At the PBEsol (partly with r2SCAN force constants) + T-matrix and Boltzmann transport level, Fe_C in β-silicon carbide (defect charge +3, 2S = 3, off-center Fe (vacancy-interstitial-like geometry), n_def = 1×10²⁰ cm⁻³, BTE-RTA at 300 K, phonon-carrier scattering not included) (remark: the same calculation in r2SCAN missed its lab check on dopants that give free carriers; the defect's scattering is probably a little low; leaves out scattering by the defect's spin or reorientation; may not be converged in the phonon mesh; from a small supercell, whose images affect the defect strongly) shows a frequency at which the cumulative κL reaches 50% of its total of 1.8 THz and a phonon MFP Λ at κ_cum/κL = 50% of 3200 nm.